Calculated properties

We ran hybrid DFT (HSE06) on Cd2BiSbO6 (R-3) (constrained to the Zn2BiSbO6 lattice) and found that its calculated electronic band gap is 3.2 eV.